Calculated properties

tetragonal AgCu2Ni3Sn2 [P-4m2, tetragonal], neutral Cu-on-Sn antisite (Cu_Sn), 32-site supercell, all Δμ = 0 relative to the elemental phases; GGA-PBEsol; E_form: 0.66 eV
CsCl-type PdSc, neutral vacancy on the Pd sublattice (V_Pd), in the scandium-rich limit, using a cell of 32 atoms; MACE-MPA-0 (machine-learned potential); E_form: 0.40 eV
monoclinic Cu2GaLa2 [C2/m, monoclinic], neutral vacancy on the La sublattice (V_La), 35-site supercell, all Δμ = 0 relative to the elemental phases; r²SCAN; E_form: 1.41 eV
tetragonal In2PPt8 [P4/mmm, tetragonal], neutral native In interstitial (In_i), 33-site supercell, all Δμ = 0 relative to the elemental phases; PET-MAD-S 1.6 (machine-learned potential); E_form: 2.53 eV
monoclinic In8Mg4Sr [C2/m, monoclinic], neutral In-on-Mg antisite (In_Mg), 26-site supercell, all Δμ = 0 relative to the elemental phases; GGA-PBEsol; E_form: 0.38 eV
NbMoPt2Al4 [Pmm2], neutral Pt vacancy (next to 6 Al, 4 Nb and 2 Pt), 32-atom cell, from the pure elements; HSE (remark: doubtful: it includes the strain energy of another functional's geometry); E_form: 0.91 eV
monoclinic CaH4O6Se [C2/c, monoclinic], neutral vacancy on the O sublattice (V_O) (next to 2 H), 24-site supercell, all Δμ = 0 relative to the elemental phases; HSE; E_form: 3.56 eV
Cd3Zn2S4Te [Imm2], neutral Zn-on-Cd antisite (site 1 of 3), 30-atom cell, from the pure elements; TM (remark: doubtful: it includes the strain energy of another functional's geometry); E_form: -0.10 eV
tetragonal MnSnSr [P4/nmm, tetragonal], neutral native Sn interstitial (Sn_i), 24-site supercell, all Δμ = 0 relative to the elemental phases; r²SCAN+rVV10 (remark: doubtful: it includes the strain energy of another functional's geometry); E_form: 2.05 eV
tetragonal CaIr2Zr [P4/mmm, tetragonal], neutral Ca-on-Zr antisite (Ca_Zr), 32-site supercell, all Δμ = 0 relative to the elemental phases; DFT-LDA (remark: doubtful: it includes the strain energy of another functional's geometry); E_form: 2.05 eV
hexagonal CoMoP2 [P63/mmc, hexagonal], neutral Mo-on-P antisite (Mo_P), 32-site supercell, all Δμ = 0 relative to the elemental phases; HSE (remark: doubtful: it includes the strain energy of another functional's geometry); E_form: 3.63 eV
tetragonal B2Cr5Ge [I4/mcm, tetragonal], neutral vacancy on the B sublattice (V_B), 32-site supercell, all Δμ = 0 relative to the elemental phases; DFT-LDA (remark: doubtful: it includes the strain energy of another functional's geometry); E_form: 2.62 eV
monoclinic CaIn4Pd [P21/m, monoclinic], neutral vacancy on the Pd sublattice (V_Pd), 24-site supercell, all Δμ = 0 relative to the elemental phases; HSE (remark: doubtful: it includes the strain energy of another functional's geometry); E_form: 2.02 eV
TaMo2 [P4/mmm], neutral Mo vacancy (next to 8 Mo), 24-atom cell, Ta-rich; MS-B86bl (remark: doubtful: it includes the strain energy of another functional's geometry); E_form: 4.35 eV
tetragonal ordered TiTa2.5Nb0.5 [I4/mmm, tetragonal], neutral Ta-on-Nb antisite (Ta_Nb), 32-site supercell, all Δμ = 0 relative to the elemental phases; HSE (remark: doubtful: it includes the strain energy of another functional's geometry); E_form: -0.01 eV
Hf4AuZnC2 [P-6m2], neutral Hf vacancy (site 1 of 2), 32-atom cell, from the pure elements; GGA-PBEsol; E_form: 4.93 eV
tetragonal ordered CaSe0.8Te0.2 [I4/m, tetragonal], neutral interstitial H (H_i), 30-site supercell, all Δμ = 0 relative to the elemental phases; PET-OMat-S (machine-learned potential); E_form: 1.46 eV
rhombohedral C2TaTi3 [R-3m, rhombohedral], neutral interstitial Xe (Xe_i), 24-site supercell, all Δμ = 0 relative to the elemental phases; GGA-PBEsol; E_form: 8.50 eV
W3RhB3 [Cmcm], neutral B vacancy (next to 1 B), 42-atom cell, from the pure elements; GGA-PBEsol; E_form: 1.28 eV
monoclinic O13Rb2Ti6 [C2/m, monoclinic], neutral vacancy on the O sublattice (V_O) (site 6 of 7), 42-site supercell, all Δμ = 0 relative to the elemental phases; r²SCAN; E_form: 5.73 eV
rhombohedral Br6PbRb4 [R-3c, rhombohedral], neutral vacancy on the Rb sublattice (V_Rb) (6-fold site), 44-site supercell, all Δμ = 0 relative to the elemental phases; SevenNet-0+D3(BJ) (machine-learned potential); E_form: 3.15 eV
tetragonal AgFPbSe [P4/nmm, tetragonal], neutral vacancy on the Se sublattice (V_Se), 32-site supercell, all Δμ = 0 relative to the elemental phases; PET-OMAD-S (machine-learned potential); E_form: 1.94 eV
trigonal S5TeTi3 [P3m1, trigonal], neutral interstitial O (O_i), 36-site supercell, all Δμ = 0 relative to the elemental phases; MACE-MPA-0 (machine-learned potential) (remark: doubtful: it includes the strain energy of another functional's geometry); E_form: -0.71 eV
orthorhombic Co5Ni2Rh [Pmmn, orthorhombic], neutral Co-on-Ni antisite (Co_Ni), 32-site supercell, all Δμ = 0 relative to the elemental phases; GGA-PBEsol; E_form: 0.08 eV
monoclinic PtS3SnTe [Cm, monoclinic], neutral Te-on-Sn antisite (Te_Sn) (site 2 of 2), 24-site supercell, all Δμ = 0 relative to the elemental phases; PET-OMAD-S (machine-learned potential) (remark: doubtful: it includes the strain energy of another functional's geometry); E_form: 1.50 eV
hexagonal B2Nb4SSn [P-6m2, hexagonal], neutral B-on-S antisite (B_S), 32-site supercell, all Δμ = 0 relative to the elemental phases; r²SCAN+D3(BJ); E_form: 2.51 eV
cubic ClCu6InO8 [Fm-3m, cubic], neutral native In interstitial (In_i), 32-site supercell, all Δμ = 0 relative to the elemental phases; PET-OMAD-S (machine-learned potential); E_form: -0.01 eV
rhombohedral Se2Y3 [R-3m, rhombohedral], neutral vacancy on the Y sublattice (V_Y) (3-fold site), in the yttrium-rich limit, using a cell of 35 atoms; DFT-LDA (remark: doubtful: it includes the strain energy of another functional's geometry); E_form: 2.29 eV
cubic Au2CaIn [Fm-3m, cubic], neutral Au-on-In antisite (Au_In), 32-site supercell, all Δμ = 0 relative to the elemental phases; r²SCAN; E_form: 0.33 eV
ScAg2GaS4 [I-4], neutral Ag vacancy (site 1 of 2), 32-atom cell, from the pure elements; PET-MAD-S 1.6+D3(BJ) (machine-learned potential); E_form: 1.05 eV
tetragonal ordered Mg0.25Cd0.75Te [I-42m, tetragonal], neutral vacancy on the Te sublattice (V_Te), 32-site supercell, all Δμ = 0 relative to the elemental phases; HSE (remark: doubtful: it includes the strain energy of another functional's geometry); E_form: 3.20 eV
tetragonal Al5Ni4Ru [P4/m, tetragonal], neutral vacancy on the Al sublattice (V_Al) (8-fold site), 30-site supercell, all Δμ = 0 relative to the elemental phases; r²SCAN; E_form: 2.78 eV